{"formula": "aminated m-HfO2(001) (3.8 μ-NH2 and 3.8 μ-OH per nm²)", "case": "reaction O-H* + HfCl4 → O-HfCl3* + HCl at a full inhibitor layer of aniline (bound by aniline + NH2* → C6H6N* + NH3; 3.8 per nm²), less one molecule per cell,, 1.06 nm² cell", "xc": "r2SCAN+rVV10", "remark": "not checked against measurements; from a constrained structure, not a true saddle; the products lie above the transition state; the slab has a lower form", "transition-state energy (relative to the separated reactants) [eV]": -0.88, "shift of the transition-state energy by the inhibitor (inhibited less uninhibited surface, each at its best site) [eV]": 0.35}
{"formula": "non-crystalline SiO2 with 4.1 surface OH groups per square nanometer", "case": "reaction Si(OH)(OtBu)3 → C12H27O4Si* + H* (by O-H scission; Si(OH)(OtBu)3 = tris(tert-butoxy)(hydroxy)silane) at a full inhibitor layer of (dimethylamino)trimethylsilane (bound by SiMe3(NMe2) + H* → SiC3H9* + C2H7N; 2.8 per nm²), less one molecule per cell,, 1.45 nm² cell", "xc": "optB88-vdW//r2SCAN+rVV10", "remark": "not checked against measurements; one patch of a glass that a learned potential made; the slab has a lower form", "transition-state energy (relative to the separated reactants) [eV]": 0.45, "activation barrier (from the adsorbed state) [eV]": 1.75, "shift of the transition-state energy by the inhibitor (inhibited less uninhibited surface, each at its best site) [eV]": 0.99, "reaction energy (from the separated reactants to the adsorbed products) [eV]": -1.26}
{"formula": "clean (110) surface of tungsten", "case": "reaction SiH3(NSi2H6) → SiH2(NSi2H6)* + H* at a full inhibitor layer of aniline (bound by aniline → C6H6N* + ½ H2; 2.7 per nm²), 1.48 nm² cell", "xc": "r2SCAN+rVV10", "remark": "not checked against measurements; the inhibitors move aside, over an unknown barrier; the top may be a constrained point on the way into the layer", "transition-state energy (relative to the separated reactants) [eV]": -0.35, "shift of the transition-state energy by the inhibitor (inhibited less uninhibited surface, each at its best site) [eV]": 6.56}
{"formula": "bare Mo(110)", "case": "reaction C8H18O3P* + H2 → OctPO3H2 + H* at a full inhibitor layer of octylphosphonic acid (bound by OctPO3H2 → PC8H18O3* + ½ H2; 5.9 per nm²), 1.54 nm² cell", "xc": "rev-vdW-DF2//r2SCAN+rVV10", "remark": "r2SCAN+rVV10 missed its lab check on layers' densities and losses", "transition-state energy (relative to the separated reactants) [eV]": 1.16, "reaction energy (from the separated reactants to the adsorbed products) [eV]": 1.15, "reaction energy (from the separated reactants to the separated products, with the surface annealed) [eV]": 1.00}
{"formula": "clean (100) surface of TiN", "case": "reaction MoCl5 → MoCl4* + Cl* at a full inhibitor layer of imidazole (bound by imidazole → C3H3N2* + ½ H2; 3.9 per nm²), 1.78 nm² cell", "xc": "optB88-vdW//r2SCAN+rVV10", "remark": "not checked against measurements; from a constrained structure, not a true saddle", "transition-state energy (relative to the separated reactants) [eV]": -1.81, "shift of the transition-state energy by the inhibitor (inhibited less uninhibited surface, each at its best site) [eV]": 3.26}
{"formula": "hydroxylated monoclinic ZrO2(-111), with 4.5 bridging OH per nm²", "case": "reaction Ru(acac)2(CO)2 → Ru(acac)(CO)2* + acac* (Ru(acac)2(CO)2 = bis(acetylacetonato)dicarbonylruthenium), 1.33 nm² cell", "xc": "r2SCAN+rVV10", "remark": "this method missed its lab check on barriers; a higher saddle may lie on the way", "transition-state energy (relative to the separated reactants) [eV]": -0.68}
{"formula": "clean (111) surface of copper", "case": "reaction Ru(EtCp)2 → C14H17Ru* + H* (by C-H scission; Ru(EtCp)2 = bis(ethylcyclopentadienyl)ruthenium) at a full inhibitor layer of butyl(dimethylamino)dimethylsilane (bound by SiMe2(nBu)(NMe2) → SiC8H20N* + ½ H2; 1.3 per nm²), less one molecule per cell,, 1.48 nm² cell", "xc": "optB88-vdW//r2SCAN+rVV10", "remark": "not checked against measurements; an unconfirmed saddle; the inhibitors move aside, over an unknown barrier", "transition-state energy (relative to the separated reactants) [eV]": 0.50, "activation barrier (from the adsorbed state) [eV]": 1.74, "shift of the transition-state energy by the inhibitor (inhibited less uninhibited surface, each at its best site) [eV]": 0.33}
{"formula": "bare Ru(0001)", "case": "reaction [C6H5N]H* + Rh(acac)3 → [C6H5N]Rh(acac)2* + Hacac (Rh(acac)3 = tris(acetylacetonato)rhodium) at a full inhibitor layer of aniline (bound by aniline → C6H6N* + ½ H2; 1.9 per nm²), 1.57 nm² cell", "xc": "rev-vdW-DF2//r2SCAN+rVV10", "remark": "not checked against measurements; the top may be a constrained point on the way into the layer", "transition-state energy (relative to the separated reactants) [eV]": 0.66, "activation barrier (from the adsorbed state) [eV]": 1.49}